SiH2I2 + N2H4 → SiHI2NHNH2 + H2 TS (protolysis, gas phase), singlet path
functional: ωB97X-D3(BJ)
absolute value of the imaginary frequency: 1540 1/cm
additional inter-reactant Si–H bond distance: 1.90 Å
Si-H Mayer bond order (extra bond between the reactants): 0.19
overall charge on the first reactant's atoms by Hirshfeld (stockholder) partitioning: -0.15 e

monoclinic ZrO2 [P21/c, no. 14], rhodium on the zirconium site (Rh_{Zr}), net spin 2 μB at charge +1 and 1 μB at charge 0
functional: HSE06 + one-dimensional multiphonon theory
remark: the host also self-traps holes; such values missed their lab check badly, and real capture can be far faster
hole capture cross section by direct multiphonon emission at 300 K for the defect in charge state 0: 1.7e-15 cm²
hole capture cross section by direct multiphonon emission at 150 K for the defect in charge state 0: 2.2e-15 cm²
hole capture cross section by direct multiphonon emission at 450 K for the defect in charge state 0: 1.6e-15 cm²
hole trapping coefficient at 300 K via direct multiphonon emission, trap charge state 0 prior to capture: 1.1e-08 cm³/s
thermal activation energy of σ_p near 300 K, hole capture by the defect in charge state 0: -0.01 eV